First-principles data

## LaP7 (P21/c), Sn on P's site
r2SCAN, against HSE06's band edges results
donor ionization energy ΔE_D from the conduction band edge: 1.17 eV
defect acceptor level above the valence band edge: 0.53 eV
depth of the defect's deepest level from the nearer band edge: 0.53 eV
defect-related photoluminescence (PL) peak energy: 0.76 eV
classical carrier capture barrier ΔE_b: 0.99 eV

## tetragonal ErMo2Al4 (I4/mmm, tetragonal)
DFT (r2SCAN) results
E_form: -0.43 eV per atom